Simulation summary

formula; space group; functional; remark; result
tetragonal Ca2MgPt4Ge3; P-4m2, no. 115; DFT-r2SCAN; -; "450 nm reflectance 41 %; 550 nm reflectance 55 %; 633 nm reflectance 62 %; 650 nm reflectance 62 %"
triclinic ordered VI0.5Cl2.5; P1, no. 1; r2SCAN+U+rVV10; -; "ΔE_hull 60 meV atom⁻¹; crystal density 3.17 g/cc; formation energy per atom including spin-orbit coupling -1.295 eV/atom"
Ta4AlC2P; P-6m2; DFT-r2SCAN; -; "wavelength of the reflectance dip 530 nm; reflectance at the local minimum of the reflection spectrum 46 %"
monoclinic Ti3Br7Cl; Cm, no. 8; r2SCAN+U+rVV10; -; "mh* (∥ layers) 1.3 m_e; density of states effective mass of holes 1.6 m_e; hole effective density of states (Nv) at 300 K 5.2e+19 cm⁻³; separation of the two highest valence bands in the VBM spin channel 0.12 eV; energy spacing ΔE between the α- and β-spin valence-band tops 1.79 eV"
tetragonal Pt7ZnSi2; I4/mmm, no. 139; DFT-r2SCAN; -; "principal component of the electric field gradient at the zinc site 0.29 ×10²¹ V/m²; Zn quadrupolar asymmetry parameter ηQ 0.00; Zn NQCC (absolute value) 0.861 MHz; highest nuclear quadrupole resonance frequency of zinc 0.258 MHz; principal component of the electric field gradient at the silicon site 0.55 ×10²¹ V/m²; Si quadrupolar asymmetry parameter ηQ 0.00"
orthorhombic Ba2NiZrS5; Cmc2_1, no. 36; r2SCAN+rVV10 shifted to the HSE06 gap; -; "refractive index along the a axis at 589 nm 3.17; refractive index at 589 nm for light polarized along b 2.82; index of refraction along c at a wavelength of 589 nm 2.66"
monoclinic K4ThSe4; C2/m, no. 12; r2SCAN+rVV10; -; volume per atom 36.4 A^3/atom
orthorhombic CsBa2NpO5; Immm, no. 71; r2SCAN+U; -; "Cs 5p electron count per atom (filled states) 5.9; mean energy of the filled cesium 5p states measured from the valence band edge -8.79 eV; Ba 5p electron count per atom (filled states) 5.9; mean energy of the filled barium 5p states measured from the valence band edge -12.06 eV; Np 6d electron count per atom (filled states) 1.6; mean energy of the filled neptunium 6d states measured from the valence band edge -3.57 eV"
orthorhombic La2Pt3Al5; Cmc2_1, no. 36; DFT-r2SCAN; -; calculated band gap with SOC 0.00 eV
monoclinic Au8GaSi2; C2/m, no. 12; DFT-r2SCAN; -; "avg. Bader charge (Au) -0.35 e; avg. Bader charge (Ga) 0.78 e; avg. Bader charge (Si) 1.00 e"
monoclinic C4H4N4O2; P2_1/c, no. 14; r2SCAN+rVV10; -; "ΔE_hull 386 meV atom⁻¹; atomisation energy per atom 4.76 eV/atom; crystal density 1.69 g/cc"
monoclinic Ag2Sb3S6; C2/m, no. 12; DFT-r2SCAN; -; "dNN(Ag–S) 2.66 Å; dNN(Sb–S) 2.66 Å"
CaYPdAu; F-43m; DFT-r2SCAN; -; "Y 4d electron count per atom (filled states) 2.2; barycentre of the filled part of the Y 4d band referenced to the Fermi energy -2.33 eV; Pd 4d electron count per atom (filled states) 9.5; barycentre of the filled part of the Pd 4d band referenced to the Fermi energy -3.01 eV; Au 5d electron count per atom (filled states) 9.7; barycentre of the filled part of the Au 5d band referenced to the Fermi energy -5.08 eV"
BaCa4Cu2N4; P4/ncc; r2SCAN shifted to the HSE06 gap; -; "static refractive index n(0) 2.48; electronic part of the relative permittivity (εel) 6.17; refractive index at 589 nm 2.86; birefringence Δn at long wavelengths 0.191; birefringence at 589 nm 0.544; absorption threshold for vertical transitions at α = 1 μm⁻¹ 1.52 eV"
cubic ScCuZn2; F-43m, no. 216; DFT-r2SCAN; -; volume per atom 14.9 A^3/atom
orthorhombic Fe6AlB2; Immm, no. 71; DFT-r2SCAN; metallic, and in good metals electrons carry most of the heat; "K/μ 2.02; compressional wave velocity 6.61 km/s; shear wave velocity 3.61 km/s; Debye velocity 4.02 km/s; Debye temperature 550 K; κ_min 1.6 W/(m K)"
tetragonal La2NTe; P4/nmm, no. 129; r2SCAN+rVV10; -; "C_abs/V of a small sphere in water (400–700 nm) 7.3 μm²/μm³; C_abs/V of a small sphere in water (700–1350 nm) 18 μm²/μm³"
CaCdF4; P4/mmm; DFT-r2SCAN; -; r2SCAN-calculated gap in the absence of spin-orbit effects 4.98 eV
orthorhombic Li2AgRhF8; Cmmm, no. 65; DFT-r2SCAN; -; net magnetization 0.00 μB/atom
BaEr2CuO5; Pnma; r2SCAN+U; -; "dNN(Cu–O) 1.97 Å; dNN(Er–O) 2.24 Å; dNN(Ba–O) 2.61 Å"
LaPtSb; P63/mmc; r2SCAN+rVV10; -; bulk modulus 99 GPa
triclinic Na2Mg5(PO4)4; P-1, no. 2; DFT-r2SCAN; -; "elastic constant C24 2.4 GPa; elastic constant C25 2.1 GPa; elastic constant C26 1.6 GPa; elastic constant C34 19.2 GPa; elastic constant C35 -13.1 GPa; elastic constant C36 7.6 GPa"
K2MnSi4O10; P-1; r2SCAN+U; -; "hole effective density of states (Nv) at 300 K 5.6e+20 cm⁻³; separation of the two highest valence bands in the VBM spin channel 0.04 eV; energy spacing ΔE between the α- and β-spin valence-band tops 1.79 eV"
monoclinic Rb2InTiCl6; P2_1/c, no. 14; r2SCAN+U+rVV10; -; "In NQCC (absolute value) 26.9 MHz; highest nuclear quadrupole resonance frequency of indium 4.37 MHz; principal component of the electric field gradient at the titanium site 8.50 ×10²¹ V/m²; Ti quadrupolar asymmetry parameter ηQ 0.15; Ti NQCC (absolute value) 50.8 MHz; highest nuclear quadrupole resonance frequency of titanium 10.9 MHz"
NpOBr2; Cm; r2SCAN+rVV10; -; formation enthalpy -2.39 eV/atom
U3Cu4Ge4; Immm; DFT-r2SCAN; -; crystal density 10.5 g/cc
orthorhombic La3NBr6; Pbca, no. 61; r2SCAN+rVV10; -; "La 5d electron count per atom (filled states) 1.4; mean energy of the filled lanthanum 5d states measured from the valence band edge -2.12 eV; La 4f electron count per atom (filled states) 0.2; mean energy of the filled lanthanum 4f states measured from the valence band edge -1.06 eV; N 2p electron count per atom (filled states) 3.9; mean energy of the filled nitrogen 2p states measured from the valence band edge -0.63 eV"
orthorhombic Ca3GaAlSi2; Imm2, no. 44; DFT-r2SCAN; -; "Si 3p electron count per atom (filled states) 3.7; barycentre of the filled part of the Si 3p band referenced to the Fermi energy -2.27 eV"
monoclinic TlAuCl3; C2/m, no. 12; r2SCAN+rVV10; -; volume per atom 27.2 A^3/atom
tetragonal Al2Sn(BO3)2F2; I4_1/amd, no. 141; DFT-r2SCAN; -; "shear modulus μ 43.5 GPa; Young modulus 109 GPa; transverse contraction ratio 0.25; crystal density 3.01 g/cc; bulk modulus under hydrostatic loading 68.0 GPa; Ranganathan–Ostoja-Starzewski anisotropy index 0.96"
rhombohedral Ca2Au12Zn5; R-3m, no. 166; DFT-r2SCAN; -; "Re εr at 633 nm wavelength -17; imaginary part of the dielectric function at 633 nm 9.6"
monoclinic BaPd3P2; C2/m, no. 12; DFT-r2SCAN; -; "bare Drude plasma energy 2.99 eV; lowest principal unscreened plasma frequency 2.25 eV; lowest bulk plasmon energy 12.94 eV; quasi-static Q_LSPR (−ε1/ε2) at 633 nm 0.24; opaque-surface solar absorptance α_sol 45 %; daylight transmission at 10 nm thickness 42 %"